| Compound | Symmetry | Functional | Result |
|---|---|---|---|
| La$_{2}$NiIr | Amm2 | r²SCAN | interband ε2 (0.5 eV) 21; interband ε2 (0.75 eV) 20; interband ε2 (1 eV) 25; interband ε2 (1.25 eV) 30; interband ε2 (1.5 eV) 29; interband ε2 (2 eV) 26 |
| LaMg2Ge | P4/mmm | r²SCAN | interband ε2 (3 eV) 10; interband ε2 (5 eV) 6.9 |
| SrIrPt | Imma | r²SCAN | interband ε2 (3 eV) 9.7; interband ε2 (5 eV) 6.0 |
| MoPdPt | Pmmn | r²SCAN | interband ε2 (3 eV) 32; interband ε2 (5 eV) 7.6 |
| LaIn$_{8}$ | I4/mmm | r²SCAN | interband ε2 (0.5 eV) 147; interband ε2 (0.75 eV) 101; interband ε2 (1 eV) 83; interband ε2 (1.25 eV) 75; interband ε2 (1.5 eV) 55; interband ε2 (2 eV) 26 |
| LaMnPt$_{2}$ | R$\bar{3}$m | r²SCAN | interband ε2 (3 eV) 15; interband ε2 (5 eV) 7.7 |
| MoRh$_{6}$Pt | P4/mmm | r²SCAN | interband ε2 (3 eV) 22; interband ε2 (5 eV) 5.3 |
| La$_{2}$Pd$_{6}$Au | P$\bar{3}$m1 | r²SCAN | interband ε2 (3 eV) 15; interband ε2 (5 eV) 7.9 |